Simulation summary

| Compound | Space group | Functional | States at the Fermi level [per eV per atom] |
|---|---|---|---|
| CrZnAl2 | I4/mmm, tetragonal | r2SCAN | 0.38 |
| TaNbW | Fmm2, orthorhombic | r2SCAN | 0.93 |
| CaMgPt2P2 | Pmc21 | r2SCAN | 0.16 |
| Mg3NiRh2Zn3 | P-62m, hexagonal | r2SCAN | 0.35 |
| La2MgAg | P4/mmm, tetragonal | r2SCAN | 0.88 |
| LaAg3Au | P2_1/m, monoclinic | r2SCAN | 0.55 |
| Sr2InBi2 | Cmc2_1, orthorhombic | r2SCAN+rVV10 | 0.21 |
| CaZn12 | I4/mmm | r2SCAN | 0.23 |
| Mg5WIr6 | Immm, orthorhombic | r2SCAN | 0.31 |
| HfZrPt4Zn2 | P4/mmm, tetragonal | r2SCAN | 0.12 |
| NdCo2B2 | I4/mmm, tetragonal | r2SCAN | 0.36 |
| Ti3V | Fm-3m | r2SCAN | 0.90 |
| Pd9In2Sn | P4/mmm, tetragonal | r2SCAN | 0.67 |
| Zn3Ga8 | Pm-3m, cubic | r2SCAN | 0.30 |
| Sr2Pd3Sn4Bi | P-4m2 | r2SCAN | 0.37 |
| MgPt2In2 | Pmmn, orthorhombic | r2SCAN | 0.40 |
| La4Mg7Sn6 | C2/m | r2SCAN | 0.39 |
| VCrPt2 | Cmmm, orthorhombic | r2SCAN | 0.89 |
| VCr2C | Cmcm, orthorhombic | r2SCAN | 0.72 |
| Rh5Ge7 | I4mm, tetragonal | r2SCAN | 0.44 |
| Cu2Al | Cmcm, orthorhombic | r2SCAN | 0.23 |
| La2Ir2Ge | C2/c, monoclinic | r2SCAN | 0.58 |
| HfMnZn4 | F-43m, cubic | r2SCAN | 0.41 |
| MnNb3S6 | P6_322, hexagonal | r2SCAN | 0.33 |